r2SCAN+rVV10 with independent particles and HSE06's gap, where absorption reaches 1 per μm run on Na4Ag2MnCl8 (I4/mmm), gap: HSE06, wavelength: 589, thickness: 500 (remark: 1.35 eV above the gap) finished: photon energy at which absorption reaches 1 per μm = 4.69 eV
r2SCAN+U with independent particles and HSE06's gap, where absorption reaches 1 per μm run on Ni3MnO4 (I4/mmm, no. 139), gap: HSE06, wavelength: 589, thickness: 500 (remark: by direct transitions alone, 0.56 eV above the indirect gap) finished: photon energy at which absorption reaches 1 per μm = 3.41 eV
r2SCAN with independent particles and HSE06's gap, where absorption reaches 1 per μm run on NaLiO (P4/nmm, no. 129), gap: HSE06, wavelength: 589, thickness: 500 finished: photon energy at which absorption reaches 1 per μm = 5.11 eV
r2SCAN+rVV10 with independent particles and HSE06's gap, where absorption reaches 1 per μm run on MgZn3TeS3 (P3m1, no. 156), gap: HSE06, wavelength: 589, thickness: 500 (remark: 1.60 eV above the gap) finished: photon energy at which absorption reaches 1 per μm = 3.10 eV
r2SCAN with independent particles and HSE06's gap, where absorption reaches 1 per μm run on KTl3Cr2V2Cl10F2 (P1, no. 1), gap: HSE06, wavelength: 589, thickness: 500 (remark: 1.32 eV above the gap) finished: photon energy at which absorption reaches 1 per μm = 4.17 eV
r2SCAN with independent particles and HSE06's gap, where absorption reaches 1 per μm run on ilmenite CdSnO3, gap: HSE06, wavelength: 589, thickness: 500 (remark: by direct transitions alone, 0.47 eV above the indirect gap) finished: photon energy at which absorption reaches 1 per μm = 3.31 eV
r2SCAN with independent particles and HSE06's gap, where absorption reaches 1 per μm run on CaAl2ThO6 (Pmn2_1, no. 31), gap: HSE06, wavelength: 193, thickness: 500 (remark: by direct transitions alone, 0.02 eV above the indirect gap) finished: photon energy at which absorption reaches 1 per μm = 6.88 eV
r2SCAN with independent particles and HSE06's gap, where absorption reaches 1 per μm run on Ca2BN2H (Pnma, no. 62), gap: HSE06, wavelength: 589, thickness: 500 (remark: by direct transitions alone, 0.79 eV above the indirect gap) finished: photon energy at which absorption reaches 1 per μm = 4.58 eV